Task: estimate the GGA-PBEsol result for the band of the symmetric Ge-H stretch of GeH3 bonded to Si (one mode per cell) at the reacting site after the step GeH4(g) → GeH3* + H* (at an adatom and the nearest rest atom (bare Si and bare Si)) on clean Si(111)-2×2 with adatoms (slab model with a cell area of 1.5 nm²) (remark: not checked against measurements; the product may have lower forms; rough, from few k-points).
Answer: per-cell infrared absorption intensity summed over x and y in the surface plane 1.3 km/mol

Q: What does rev-vdW-DF2 give for the band of the O-H stretch of hydrogen-bonded OH bonded to Si (the lower in wavenumber of 2 such; one mode per cell) at the reacting site after the step O-H* + HfCp(NMe2)3 → O-Hf(C5H5)(NMe2)2* + HNMe2 on SiO2(101) (α-cristobalite, 4.9 single silanols/nm²) (slab model with a cell area of 1.6 nm²) (remark: not checked against measurements; the product may have lower forms)?
A: The infrared intensity I_⊥ (per cell, field perpendicular to the surface plane) is 910 km/mol.